r2SCAN gives an O atom (bonded to 1 In and 2 Ga; 2.50 Å from the defect) at an O vacancy holding one H (charge +1; as H on metal; the missing O was bonded to 1 In, 1 Ga and 1 Zn; nearest metals Ga at 1.8 Å, Zn at 1.9 Å, In at 2.3 Å, Ga at 3.2 Å and Ga at 3.5 Å) in amorphous In-Ga-Zn oxide (In:Ga:Zn = 3:2:1) (remark: not checked against measurements; a learned potential made the glass; without the cell's charged background, about 0.2 eV higher per unit of positive charge; with the core hole its sign may differ) an O 1s binding energy shift without final-state effects, relative to the O average in the defect-free film of 0.20 eV and an initial-state chemical shift of the O 1s XPS binding energy from the same atom's defect-free value of 0.00 eV.

r2SCAN gives an O atom (bonded to 2 Ga and 1 Zn; 3.48 Å from the defect) at interstitial H (charge -1; as a hydroxyl; nearest metals Ga at 2.3 Å, Zn at 2.4 Å, Zn at 2.6 Å, Zn at 2.7 Å and Zn at 2.9 Å) in gallium zinc oxide (amorphous, 1 Ga per 1 Zn) (remark: not checked against measurements; a learned potential made the glass; metals trap two of the electrons; without the cell's charged background, about 0.2 eV higher per unit of positive charge; with the core hole its sign may differ) an O 1s binding energy shift without final-state effects, relative to the O average in the defect-free film of 0.15 eV and an initial-state chemical shift of the O 1s XPS binding energy from the same atom's defect-free value of 0.17 eV.

r2SCAN gives an O atom (bonded to 2 In and 1 Zn; 2.89 Å from the defect) at an O vacancy holding two H (charge +2; as one H on metal and a hydroxyl; the missing O was bonded to 3 In; nearest metals In at 1.9 Å, In at 2.3 Å, In at 2.7 Å, Zn at 3.3 Å and Zn at 3.4 Å) in indium zinc oxide (amorphous, 1 In per 1 Zn) (remark: not checked against measurements; a learned potential made the glass; includes a lasting rearrangement of the glass; without the cell's charged background, about 0.2 eV higher per unit of positive charge; with the core hole its sign may differ) an O 1s binding energy shift without final-state effects, relative to the O average in the defect-free film of -0.52 eV and an initial-state chemical shift of the O 1s XPS binding energy from the same atom's defect-free value of -0.48 eV.

r2SCAN gives an O atom (bonded to 1 In and 3 Ga; 2.39 Å from the defect) at an O vacancy with one H 3.0 Å away (charge +1; as H on metal; the missing O was bonded to 2 In and 2 Ga; the metals nearest to the vacant site are In at 2.2 Å, Ga at 2.4 Å, Ga at 2.4 Å, In at 2.8 Å and Ga at 3.4 Å) in indium gallium oxide (amorphous, 1 In per 1 Ga) (remark: not checked against measurements; a learned potential made the glass; without the cell's charged background, about 0.2 eV higher per unit of positive charge; with the core hole its sign may differ) an O 1s binding energy shift without final-state effects, relative to the O average in the defect-free film of 0.04 eV and an initial-state chemical shift of the O 1s XPS binding energy from the same atom's defect-free value of -0.05 eV.

r2SCAN gives an O atom (bonded to 1 Ga and 3 Zn; 2.92 Å from the defect) at interstitial H (charge -1; as H on metal; nearest metals Zn at 1.6 Å, Ga at 1.8 Å, Zn at 2.9 Å, Ga at 3.0 Å and Ga at 3.3 Å) in amorphous phase of In-Ga-Zn-O with 1:1:2 cation stoichiometry (remark: not checked against measurements; a learned potential made the glass; usually not the lowest form at this charge; includes a lasting rearrangement of the glass; without the cell's charged background, about 0.2 eV higher per unit of positive charge; with the core hole its sign may differ) an O 1s binding energy shift without final-state effects, relative to the O average in the defect-free film of -0.30 eV and an initial-state chemical shift of the O 1s XPS binding energy from the same atom's defect-free value of -0.37 eV.

r2SCAN gives an O atom (bonded to 1 Ga and 3 Zn; 3.92 Å from the defect) at interstitial H (charge +1; as a hydroxyl; nearest metals Ga at 2.3 Å, In at 2.5 Å, Zn at 2.5 Å, In at 2.8 Å and In at 3.4 Å) in non-crystalline InGaZnO4 (remark: not checked against measurements; a learned potential made the glass; includes a lasting rearrangement of the glass; without the cell's charged background, about 0.2 eV higher per unit of positive charge; with the core hole its sign may differ) an O 1s binding energy shift without final-state effects, relative to the O average in the defect-free film of 0.02 eV and an initial-state chemical shift of the O 1s XPS binding energy from the same atom's defect-free value of 0.07 eV.

r2SCAN gives an O atom (bonded to 2 Ga and 1 Zn; 3.37 Å from the defect) at an O vacancy (charge 0; the missing O was bonded to 2 Ga and 1 Zn; nearest metals Ga at 1.0 Å, Ga at 2.0 Å, Zn at 2.4 Å, Zn at 3.1 Å and Zn at 3.6 Å) in amorphous In-Ga-Zn oxide (In:Ga:Zn = 1:3:6) (remark: not checked against measurements; a learned potential made the glass; with the core hole its sign may differ) an O 1s binding energy shift without final-state effects, relative to the O average in the defect-free film of -0.39 eV and an initial-state chemical shift of the O 1s XPS binding energy from the same atom's defect-free value of -0.22 eV.

r2SCAN predicts that an O atom (bonded to 1 In, 1 Ga and 1 Zn; 2.67 Å from the defect) at interstitial H (charge +1; as a hydroxyl; nearest metals Ga at 2.4 Å, Ga at 2.4 Å, Zn at 2.4 Å, Ga at 2.8 Å and Zn at 3.1 Å) in amorphous phase of In-Ga-Zn-O with 1:4:1 cation stoichiometry (remark: not checked against measurements; a learned potential made the glass; without the cell's charged background, about 0.2 eV higher per unit of positive charge; with the core hole its sign may differ) has an O 1s binding energy shift without final-state effects, relative to the O average in the defect-free film of -0.15 eV and an initial-state chemical shift of the O 1s XPS binding energy from the same atom's defect-free value of 0.13 eV.